First-principles data

r2SCAN meta-GGA gives Cu₅Zn₂Ge in I4/mmm a volume of 12.4 Å³/atom.
r2SCAN meta-GGA gives KRh₄Sb₁₂ in Im3̄ a volume of 24.3 Å³/atom.